First-principles data

monoclinic P21/c HfO₂ doped with 6.25% Sn on the cation sites, in-plane lattice fixed to the polar phase's (001) plane at 0% biaxial strain, most stable orientation of this phase, one Hf₃₀Sn₂O₆₄ special quasirandom structure; r2SCAN+rVV10 (remark: not checked against measurements); tr(ε^S)/3 (static, relative): 17.2; out-of-plane static dielectric constant (constant strain, long axis parallel to the film normal, twofold axis perpendicular to it): 14.6; ⟨ε_∞⟩: 4.60; smallest principal static relative permittivity, strain-clamped: 14.2; ε_2^S (static, ε_1^S ≤ ε_2^S ≤ ε_3^S, principal values): 18.4; greatest principal value of the static relative permittivity tensor at zero strain change: 19.0
P21/c-phase Hf₀.₅Zr₀.₅O₂ with 6.25% of cation sites Gd, 3.12% of cation sites Si and 1.56% of O sites vacant to compensate charge, zero external stress, random alloy modelled by one Zr₁₅Hf₁₄Gd₂SiO₆₃ SQS; LDA; tr(ε^S)/3 (static, relative): 18.1; smallest principal static relative permittivity, strain-clamped: 15.2; ε_2^S (static, ε_1^S ≤ ε_2^S ≤ ε_3^S, principal values): 18.6; greatest principal value of the static relative permittivity tensor at zero strain change: 20.4
perovskite BaZrO3 with 2 Sn for Zr in 8 formula units, one quasi-random cell, stress-free, space group P4/mmm, pseudocubic axes a ≤ b ≤ c, single domain at 0 K and fixed strain; r2SCAN+rVV10 with PBEsol's Born charges and ε∞ (remark: this method missed its lab check; its symmetry isn't settled); orientationally averaged static dielectric constant: 36.0; a-axis static dielectric constant: 34.8; static κ along the b axis: 34.8; static dielectric constant along c: 38.3
rock-salt CaO with 1 Sr for Ca in 16 formula units, stress-free, space group Im-3m, pseudocubic axes a ≤ b ≤ c, single domain at 0 K and fixed strain; PBEsol (remark: the same calculation in r2SCAN+rVV10 missed its lab check); orientationally averaged static dielectric constant: 16.4; a-axis static dielectric constant: 16.4; static κ along the b axis: 16.4; static dielectric constant along c: 16.4
monoclinic ZrO₂, space group P21/c, doped with europium (6.25% of cation sites) and containing 1.56% compensating oxygen vacancies, zero external stress, random alloy modelled by one Zr₃₀Eu₂O₆₃ SQS; PBEsol; tr(ε^S)/3 (static, relative): 20.4; smallest principal static relative permittivity, strain-clamped: 17.2; ε_2^S (static, ε_1^S ≤ ε_2^S ≤ ε_3^S, principal values): 21.0; greatest principal value of the static relative permittivity tensor at zero strain change: 23.0
anatase TiO2 with 4 V for Ti and 1 Ti vacancy in 16 formula units, lowest arrangement found, stress-free, space group C2, the ideal anatase cell's axes a ≤ b, single domain at 0 K and fixed strain; r2SCAN+rVV10 with PBEsol's Born charges and ε∞ (remark: this method missed its lab check; the cell is polar, so this may be a frozen ferroelectric's response); orientationally averaged static dielectric constant: 76.6; a-axis static dielectric constant: 102; static κ along the b axis: 102; static dielectric constant along c: 26.0
ZrO₂ in the tetragonal P42/nmc phase with 6.25% yttrium and 3.12% tungsten substitution on the cation sublattice, zero external stress, random alloy modelled by one Zr₂₉Y₂WO₆₄ SQS; r2SCAN+rVV10 (remark: this method missed its lab check); tr(ε^S)/3 (static, relative): 38.9; smallest principal static relative permittivity, strain-clamped: 22.1; ε_2^S (static, ε_1^S ≤ ε_2^S ≤ ε_3^S, principal values): 43.6; greatest principal value of the static relative permittivity tensor at zero strain change: 51.1
tetragonal (P42/nmc) HfO2 with Mg on 6.25% of the cation sites and compensating vacancies on 3.12% of the O sites, clamped to the polar phase's (001) plane at -2% biaxial strain, in its own lowest orientation, one quasi-random Hf30Mg2O62 cell; r2SCAN (remark: the same calculation in r2SCAN+rVV10 missed its lab check; the tetragonal cell is distorted, and is tetragonal only on average); tr(ε^S)/3 (static, relative): 30.6; zero-frequency relative permittivity along the film normal at constant strain, with the tetrad axis parallel to the normal: 19.2; smallest principal static relative permittivity, strain-clamped: 19.1; ε_2^S (static, ε_1^S ≤ ε_2^S ≤ ε_3^S, principal values): 32.4; greatest principal value of the static relative permittivity tensor at zero strain change: 40.4
monoclinic (P21/c) Hf0.5Zr0.5O2 with Y on 6.25% of the cation sites and H on 3.12% of the anion sites, stress-free, one quasi-random Hf15Zr15Y2O62H2 cell; r2SCAN; tr(ε^S)/3 (static, relative): 18.4; smallest principal static relative permittivity, strain-clamped: 15.4; ε_2^S (static, ε_1^S ≤ ε_2^S ≤ ε_3^S, principal values): 19.2; greatest principal value of the static relative permittivity tensor at zero strain change: 20.5
P42/nmc Ce:ZrO₂ (12.5% Ce on the cation sublattice, dopants filling adjacent (100) cation planes in sequence, indexed in the polar-phase cell), σ = 0, Zr₂₈Ce₄O₆₄ supercell; r2SCAN+rVV10 (remark: this method missed its lab check); tr(ε^S)/3 (static, relative): 49.9; smallest principal static relative permittivity, strain-clamped: 20.2; ε_2^S (static, ε_1^S ≤ ε_2^S ≤ ε_3^S, principal values): 64.1; greatest principal value of the static relative permittivity tensor at zero strain change: 65.5
Al–Y co-doped polar o-phase HfO₂ (Pca2_1) with Al on 3.12% and Y on 3.12% of cation sites, compensated by vacancies on 1.56% of O sites, zero external stress, random alloy modelled by one Hf₃₀AlYO₆₃ SQS; r2SCAN+rVV10; tr(ε^S)/3 (static, relative): 21.0; clamped static relative permittivity along a (long axis): 18.2; b-axis static k value at fixed strain: 22.6; low-frequency dielectric constant along [001], the polar axis, at constant strain: 22.2
perovskite BaTiO3 with 1 Sc for Ti and 1 Nb for Ti in 8 formula units, lowest arrangement found, stress-free, space group Cm, pseudocubic axes a ≤ b ≤ c, single domain at 0 K and fixed strain; r2SCAN+rVV10 with PBEsol's Born charges and ε∞ (remark: this method missed its lab check; the cell is polar, so this may be a frozen ferroelectric's response); orientationally averaged static dielectric constant: 59.4; a-axis static dielectric constant: 73.7; static κ along the b axis: 73.7; static dielectric constant along c: 30.8
Ruddlesden-Popper-type Ba₄Ti₃O₁₀, (001) film at 0% biaxial strain, space group Fmm2, the ideal Ruddlesden-Popper cell's axes a ≤ b, single domain at 0 K and fixed strain; LDA (remark: the same calculation in r2SCAN+rVV10 missed its lab check; the cell is polar, so this may be a frozen ferroelectric's response); orientationally averaged static dielectric constant: 98.7; static k value in the film thickness direction: 37.1; a-axis static dielectric constant: 130; static κ along the b axis: 130; static dielectric constant along c: 37.1
t-Hf₀.₂₅Zr₀.₇₅O₂:Sr (P42/nmc) with 6.25% Sr on the cation sublattice and 3.12% charge-compensating V_O on the O sublattice, zero external stress, random alloy modelled by one Zr₂₃Hf₇Sr₂O₆₂ SQS; r2SCAN+rVV10 (remark: this method missed its lab check; the tetragonal cell is distorted, and is tetragonal only on average; nearer to cubic than to tetragonal); tr(ε^S)/3 (static, relative): 32.2; smallest principal static relative permittivity, strain-clamped: 27.2; ε_2^S (static, ε_1^S ≤ ε_2^S ≤ ε_3^S, principal values): 29.5; greatest principal value of the static relative permittivity tensor at zero strain change: 40.0
polar orthorhombic (Pca21) HfO2 with Mg on 6.25% of the cation sites and Mo on 6.25% of the cation sites, stress-free, one quasi-random Hf28Mg2Mo2O64 cell; PBEsol; tr(ε^S)/3 (static, relative): 24.3; clamped static relative permittivity along a (long axis): 21.3; b-axis static k value at fixed strain: 26.5; low-frequency dielectric constant along [001], the polar axis, at constant strain: 25.0
vacancy-compensated Mg-doped Pca2₁ Hf₀.₂₅Zr₀.₇₅O₂, Mg on 6.25% of cation sites and vacancies on 3.12% of O sites, zero external stress, random alloy modelled by one Zr₂₃Hf₇Mg₂O₆₂ SQS; r2SCAN; tr(ε^S)/3 (static, relative): 24.8; clamped static relative permittivity along a (long axis): 20.8; b-axis static k value at fixed strain: 25.6; low-frequency dielectric constant along [001], the polar axis, at constant strain: 28.1
perovskite SrZrO3 with 1 Sc for Zr and 1 Nb for Zr in 8 formula units, lowest arrangement found, stress-free, space group P-1, pseudocubic axes a ≤ b ≤ c, single domain at 0 K and fixed strain; PBEsol (remark: the same calculation in r2SCAN+rVV10 missed its lab check; its force constants are noisier than usual); orientationally averaged static dielectric constant: 43.5; a-axis static dielectric constant: 40.1; static κ along the b axis: 44.7; static dielectric constant along c: 45.7
polar orthorhombic (Pca21) HfO2 with Al on 9.38% of the cation sites and V on 9.38% of the cation sites, stress-free, one quasi-random Hf26Al3V3O64 cell; PBEsol (remark: linear only in small fields); tr(ε^S)/3 (static, relative): 38.4; clamped static relative permittivity along a (long axis): 44.0; b-axis static k value at fixed strain: 29.7; low-frequency dielectric constant along [001], the polar axis, at constant strain: 41.5
vacancy-compensated Sc-doped Pca2₁ HfO₂, Sc on 12.5% of cation sites and vacancies on 3.12% of O sites, (001)-oriented film at 0% biaxial strain, single Hf₂₈Sc₄O₆₂ special quasirandom structure; PBEsol (remark: not checked against measurements); tr(ε^S)/3 (static, relative): 22.7; out-of-plane static dielectric constant at fixed strain: 24.8; ⟨ε_∞⟩: 5.07; clamped static relative permittivity along a (long axis): 20.3; b-axis static k value at fixed strain: 23.1; low-frequency dielectric constant along [001], the polar axis, at constant strain: 24.8
rock-salt SrO with 4 Mg for Sr in 16 formula units, one quasi-random cell, stress-free, space group P1, pseudocubic axes a ≤ b ≤ c, single domain at 0 K and fixed strain; LDA (remark: the same calculation in r2SCAN+rVV10 missed its lab check); orientationally averaged static dielectric constant: 22.8; a-axis static dielectric constant: 28.0; static κ along the b axis: 18.9; static dielectric constant along c: 21.7
HfO₂ in the tetragonal P42/nmc phase with 6.25% lanthanum and 3.12% tungsten substitution on the cation sublattice, zero external stress, random alloy modelled by one Hf₂₉La₂WO₆₄ SQS; r2SCAN (remark: the same calculation in r2SCAN+rVV10 missed its lab check; the tetragonal cell is distorted, and is tetragonal only on average); tr(ε^S)/3 (static, relative): 44.1; smallest principal static relative permittivity, strain-clamped: 21.5; ε_2^S (static, ε_1^S ≤ ε_2^S ≤ ε_3^S, principal values): 46.6; greatest principal value of the static relative permittivity tensor at zero strain change: 64.3
m-Hf₀.₅Zr₀.₅O₂ (space group P21/c) with substitutional Sc at 6.25% of cation sites and H at 3.12% of anion sites, zero external stress, random alloy modelled by one Hf₁₅Zr₁₅Sc₂O₆₂H₂ SQS; HSE06; tr(ε^S)/3 (static, relative): 17.6; smallest principal static relative permittivity, strain-clamped: 15.1; ε_2^S (static, ε_1^S ≤ ε_2^S ≤ ε_3^S, principal values): 18.3; greatest principal value of the static relative permittivity tensor at zero strain change: 19.5
m-Hf₀.₅Zr₀.₅O₂ (space group P21/c) with substitutional Al at 6.25% of cation sites and H at 3.12% of anion sites, zero external stress, random alloy modelled by one Hf₁₅Zr₁₅Al₂O₆₂H₂ SQS; r2SCAN; tr(ε^S)/3 (static, relative): 18.3; smallest principal static relative permittivity, strain-clamped: 15.4; ε_2^S (static, ε_1^S ≤ ε_2^S ≤ ε_3^S, principal values): 18.8; greatest principal value of the static relative permittivity tensor at zero strain change: 20.8
HfO₂ in the tetragonal P42/nmc phase with 6.25% magnesium and 6.25% tungsten substitution on the cation sublattice, zero external stress, random alloy modelled by one Hf₂₈Mg₂W₂O₆₄ SQS; PBEsol (remark: the same calculation in r2SCAN+rVV10 missed its lab check; the tetragonal cell is distorted, and is tetragonal only on average; linear only in small fields); tr(ε^S)/3 (static, relative): 41.9; smallest principal static relative permittivity, strain-clamped: 20.0; ε_2^S (static, ε_1^S ≤ ε_2^S ≤ ε_3^S, principal values): 48.2; greatest principal value of the static relative permittivity tensor at zero strain change: 57.6
vacancy-compensated K-doped Pca2₁ HfO₂, K on 6.25% of cation sites and vacancies on 4.69% of O sites, zero external stress, random alloy modelled by one Hf₃₀K₂O₆₁ SQS; LDA (remark: the polar phase is strongly distorted); tr(ε^S)/3 (static, relative): 22.4; clamped static relative permittivity along a (long axis): 20.3; b-axis static k value at fixed strain: 22.7; low-frequency dielectric constant along [001], the polar axis, at constant strain: 24.3
(111) CaTiO₃/CaHfO₃ perovskite SL, 2 and 2 cation planes in turn, stress-free, space group Pc, pseudocubic axes a ≤ b ≤ c, single domain at 0 K and fixed strain; LDA (remark: the same calculation in r2SCAN+rVV10 missed its lab check; r2SCAN+rVV10 overestimates undoped CaTiO3's permittivity); orientationally averaged static dielectric constant: 57.4; out-of-plane static dielectric constant: 50.6; a-axis static dielectric constant: 63.8; static κ along the b axis: 54.2; static dielectric constant along c: 54.2
HfO₂ (polar orthorhombic, No. 29) doped with Si and Ce on 3.12% and 3.12% of the cation sites respectively, zero external stress, random alloy modelled by one Hf₃₀SiCeO₆₄ SQS; LDA; tr(ε^S)/3 (static, relative): 22.3; clamped static relative permittivity along a (long axis): 19.5; b-axis static k value at fixed strain: 24.4; low-frequency dielectric constant along [001], the polar axis, at constant strain: 22.9
vacancy-compensated Ba-doped Pca2₁ Hf₀.₇₅Zr₀.₂₅O₂, Ba on 6.25% of cation sites and vacancies on 3.12% of O sites, zero external stress, random alloy modelled by one Hf₂₃Zr₇Ba₂O₆₂ SQS; r2SCAN+rVV10; tr(ε^S)/3 (static, relative): 22.3; clamped static relative permittivity along a (long axis): 20.4; b-axis static k value at fixed strain: 22.4; low-frequency dielectric constant along [001], the polar axis, at constant strain: 24.2
P21/c monoclinic phase of HfO₂ with Al dopants on 6.25% of cation sites and W co-dopants on 3.12%, zero external stress, random alloy modelled by one Hf₂₉Al₂WO₆₄ SQS; r2SCAN+rVV10; tr(ε^S)/3 (static, relative): 17.9; smallest principal static relative permittivity, strain-clamped: 14.7; ε_2^S (static, ε_1^S ≤ ε_2^S ≤ ε_3^S, principal values): 18.6; greatest principal value of the static relative permittivity tensor at zero strain change: 20.4
Hf₀.₅Zr₀.₅O₂ in the tetragonal P42/nmc phase with 6.25% aluminum and 6.25% tantalum substitution on the cation sublattice, in-plane lattice fixed to the polar phase's (001) plane at 0% biaxial strain, most stable orientation of this phase, one Hf₁₄Zr₁₄Al₂Ta₂O₆₄ special quasirandom structure; PBEsol (remark: the same calculation in r2SCAN+rVV10 missed its lab check; the tetragonal cell is distorted, and is tetragonal only on average); tr(ε^S)/3 (static, relative): 33.1; clamped static out-of-plane κ for a fourfold axis lying in the film plane: 39.2; smallest principal static relative permittivity, strain-clamped: 19.3; ε_2^S (static, ε_1^S ≤ ε_2^S ≤ ε_3^S, principal values): 38.3; greatest principal value of the static relative permittivity tensor at zero strain change: 41.8
monoclinic Hf₀.₅Zr₀.₅O₂, space group P21/c, doped with praseodymium (6.25% of cation sites) and containing 1.56% compensating oxygen vacancies, zero external stress, random alloy modelled by one Hf₁₅Zr₁₅Pr₂O₆₃ SQS; LDA; tr(ε^S)/3 (static, relative): 18.6; smallest principal static relative permittivity, strain-clamped: 15.4; ε_2^S (static, ε_1^S ≤ ε_2^S ≤ ε_3^S, principal values): 19.3; greatest principal value of the static relative permittivity tensor at zero strain change: 21.0
t-Hf₀.₅Zr₀.₅O₂:K (P42/nmc) with 6.25% K on the cation sublattice and 4.69% charge-compensating V_O on the O sublattice, zero external stress, random alloy modelled by one Hf₁₅Zr₁₅K₂O₆₁ SQS; HSE06 (remark: the same calculation in r2SCAN+rVV10 missed its lab check; the tetragonal cell is distorted, and is tetragonal only on average); tr(ε^S)/3 (static, relative): 30.0; smallest principal static relative permittivity, strain-clamped: 23.7; ε_2^S (static, ε_1^S ≤ ε_2^S ≤ ε_3^S, principal values): 27.4; greatest principal value of the static relative permittivity tensor at zero strain change: 38.8